First-principles data

Compound, Theory, Remark, Reaction threshold energy from thermochemistry at 0 K [eV]
appearance of F⁺ from gaseous WFCl4 under electron impact (co-products: WCl4 + 2 e⁻), PBE0-D3(BJ)//ωB97X-D3(BJ), not checked against measurements, 21.66